Computed values

amorphous InGaZnO4 of low density (5.24 g/cm³), Ga atom (bonded to 4 O; 3.21 Å from the defect) at interstitial H (charge +1; as a hydroxyl; nearest metals Zn at 2.5 Å, In at 2.7 Å, Ga at 3.2 Å, Ga at 3.4 Å and Zn at 3.5 Å) by r2SCAN meta-GGA (remark: such values missed their lab check; a learned potential made the glass) -> quadrupole coupling C_Q of ⁷¹Ga -12.2 MHz, field-gradient asymmetry η 0.80